Task: estimate the PET-MAD-S 1.6+D3(BJ) (machine-learned potential) result for the neutral Sb vacancy (site 1 of 4) in ordered Sb2S0.5Te2.5 in P1 (30-site supercell, all Δμ = 0 relative to the elemental phases).
Answer: E_form 1.30 eV

Task: estimate the DFT (PBE) result for neutral interstitial H in sodium hydride NaH in I4/mmm (biaxially strained by +1% in the (001) plane, supercell of 32 atoms, hydrogen-rich).
Answer: E_form 1.83 eV

Q: What does PBE+D3(BJ) give for the neutral Al vacancy (site 2 of 7) in Al7As4Sb3 in R3m (42-site supercell, all Δμ = 0 relative to the elemental phases) (remark: doubtful: it includes the strain energy of another functional's geometry)?
A: The E_form is 1.98 eV.

Q: What does PET-MAD-S 1.6 (machine-learned potential) give for a neutral Sb vacancy in AuCdSb in F-43m (24-atom cell, from the pure elements)?
A: The E_form is 0.76 eV.

Q: What does DFT (PBE) give for the neutral P vacancy in zinc-blende GaP (32-atom supercell, P-rich conditions) (remark: doubtful: it includes the strain energy of another functional's geometry)?
A: The E_form is 3.32 eV.

Task: estimate the vdW-DF-C09 result for a neutral O interstitial in ilmenite-type MnSnO3 in R-3 (40-atom cell, from the pure elements) (remark: doubtful: it includes the strain energy of another functional's geometry).
Answer: E_form 1.23 eV

Q: What does PBEsol+D3(BJ) give for the neutral O vacancy (site 2 of 3) in ordered Ba0.2Sr0.8O in Immm (30-site supercell, all Δμ = 0 relative to the elemental phases) (remark: doubtful: it includes the strain energy of another functional's geometry)?
A: The E_form is 7.14 eV.

Q: What does optB88-vdW give for neutral antisite P on the Al sublattice (next to 4 P) in B3Al3P5As in Pmm2 (24-site supercell, all Δμ = 0 relative to the elemental phases) (remark: doubtful: it includes the strain energy of another functional's geometry)?
A: The E_form is 2.93 eV.

Task: estimate the PET-OMat-S (machine-learned potential) result for the neutral Hf vacancy in hafnium titanium nitride HfTi2N3 in I4/mmm (30-site supercell, all Δμ = 0 relative to the elemental phases).
Answer: E_form 3.14 eV

Task: estimate the PET-OMat-S (machine-learned potential) result for the neutral N vacancy in zirconium nitride ZrN in P6_3/mmc (biaxially strained by +1.5% in the (0001) plane, supercell of 36 atoms, zirconium-rich).
Answer: E_form -0.16 eV

Q: What does PBE+D3 give for a neutral Al vacancy (site 2 of 2) in In3Al2P5 in Cm (30-atom cell, from the pure elements) (remark: doubtful: it includes the strain energy of another functional's geometry)?
A: The E_form is 4.88 eV.

Task: estimate the SevenNet-l3i5 (machine-learned potential) result for a neutral F interstitial in Si in I41/amd (under -0.8% of biaxial strain in the (001) plane, 32-atom cell, from the pure elements).
Answer: E_form -1.01 eV

Q: What does DFT-LDA give for a neutral Te-on-Se antisite (next to 3 Bi and 3 Sb) in a sheet of Bi2Sb2Se3Te3 (20-atom cell, from the pure elements) (remark: doubtful: it includes the strain energy of another functional's geometry)?
A: The E_form is 0.38 eV.

Q: What does MACE-MPA-0 (machine-learned potential) give for the neutral Co vacancy in chromium cobalt silicide CrCo3Si4 in R3 (32-site supercell, all Δμ = 0 relative to the elemental phases)?
A: The E_form is 1.70 eV.

Task: estimate the DFT (PBE) result for the neutral Te vacancy in SnGeSTe in R3m (28-site supercell, all Δμ = 0 relative to the elemental phases).
Answer: E_form 2.02 eV

Q: What does DFT (PBE) give for neutral antisite In on the Sb sublattice in nickel indium antimonide Ni4InSb in P-6m2 (36-site supercell, all Δμ = 0 relative to the elemental phases)?
A: The E_form is 0.21 eV.